DFT results

With r2SCAN+rVV10, we obtain for the Sb_Si defect in trigonal Mg2SiO4 in P-3m1, no. 164 (1 out of 6) a net spin moment of the cell of 1 μB and a largest spin moment on one atom of 0.246 μB.
With PBEsol, we obtain for Al substituting for Co in IrCoGa2 in P4/mmm (1 in 8) (remark: doubtful) a net spin moment of the cell of 2.324 μB.
With r2SCAN+D3(BJ), we obtain for the As_S defect in monoclinic Li2BaSiSSe3 in Cm, no. 8 (1 out of 8) a net spin moment of the cell of 1 μB and a largest spin moment on one atom of 0.339 μB.
With r2SCAN, we obtain for C substituting for O (site 3 of 4) in monoclinic LaTaO4 in P21/c (6.25% C) a net spin moment of the cell of 2 μB and a largest spin moment on one atom of 1.075 μB.